DFT results

a vacant Ga site near the interface of Al$_2$O$_3$ on a GaAs(001) substrate with Ga termination (site 3.2 Å inside GaAs from interface 1, where the upper (001) face of GaAs, terminated by cations, meets Al$_2$O$_3$, with 4 As nearest neighbours) was studied in DFT (r2SCAN) (remark: one site in one model; a metastable level in HSE06; includes a wider rearrangement of the stack; not converged with the cell's size; the same calculation in HSE06 missed its lab check), where its ε(0/-1) − E$_{VBM}$, GaAs equals 0.69 eV and its ε(-1/-2) − E$_{VBM}$, GaAs equals 0.75 eV.